Q: What does r²SCAN give for ZnAg₃Sc₄ [P4/mmm, No. 123]?
A: The mean atomic volume is 20 Å³/atom.